Simulation summary

Task: estimate the hybrid DFT (HSE06) result for perovskite BaHfS$_{3}$.
Answer: theoretical E$_{gap}$ 2.04 eV

Task: estimate the r2SCAN+rVV10 result for Sr$_{2}$MgN$_{2}$ (I4/mmm, No. 139).
Answer: theoretical E$_{gap}$ 0.00 eV

Q: What does hybrid DFT (HSE06) give for LiSbO3 (Pnna)?
A: The theoretical E$_{gap}$ is 4.31 eV.

Task: estimate the hybrid DFT (HSE06) result for ordered In$_{0.5}$Ga$_{0.5}$As (Pna2$_{1}$, No. 33).
Answer: theoretical E$_{gap}$ 0.90 eV
Experimentally, In0.5Ga0.5As (alloy, F-43m) has a band gap of 0.72 eV (polycrystal, 300 K, direct, n = 5e16 to 2.5e18 cm-3, photoconductivity).